Within optB88-vdW, rock-salt InAs is found to have a theoretical electronic band gap of 0.0 eV. In the lab, InAs (zinc blende, F-43m) shows a band gap of 0.36 eV. Within PET-MAD-S 1.6 (machine-learned potential), LuIn₃C₆N₁₂ (R3) is found to have a bulk modulus of 73 GPa. Hf₂Pt₂GeSn (R3m) was studied in DFT (PBEsol), where its effective mass of electrons equals 0.85 mₑ. MoP (P-6m2) (+1.5% biaxial strain in the (11-20) plane) was studied in DFT (r2SCAN), where its perpendicular strain ε_⊥ along the (112̄0) normal equals -1.077 %. Mg4HgZnTe6 (P3m1) was studied in hybrid DFT (HSE06), where its theoretical electronic band gap equals 1.5 eV. Within CAM-B3LYP, ferroelectric orthorhombic HfO₂ (uniaxially strained by -0.5% along [100]) is found to have a theoretical smallest valence-to-conduction band gap at the same k-point of 9.518 eV. Experiment gives unstrained HfO2 (phase not stated) a smallest direct gap of 5.9 eV. Within DFT (PBEsol), In₂NP (R3m) is found to have an average DOS within approximately ±0.2 eV of the Fermi level of 0.127 states/eV per atom. Within DFT (PBEsol), chalcopyrite ZnSiAs₂ (under 1 GPa pressure) is found to have a lowest ω_opt(Γ) (< 0 if imaginary) of 70.65 cm⁻¹. VMn2 (I4/mmm) was studied in DFT (r2SCAN), where its average DOS within approximately ±0.2 eV of the Fermi level equals 1.053 states/eV per atom and its mean magnitude of the group velocity on the Fermi surface equals 3.344 10⁵ m/s. Pt₄S₂Se₅Te (P3m1) ((0001)-plane biaxial strain: +0.5%) was studied in rVV10, where its average DOS within approximately ±0.4 eV of the Fermi level equals 0.313 states/eV per atom, its strain energy E_s equals 0.530 meV atom⁻¹ and its ⟨σ_∥⟩ (tension positive) equals 0.745 GPa. K₃O₄Br (I4/mmm) was studied in hybrid DFT (HSE06), where its V/N equals 23 Å³ per atom. Within PET-MAD-S 1.6 (machine-learned potential), Ir₂Bi₂SeS (P2₁) is found to have a transverse sound velocity v_t of the polycrystalline aggregate of 2.509 km s⁻¹ and a Debye temperature from elastic constants of 302.7 K.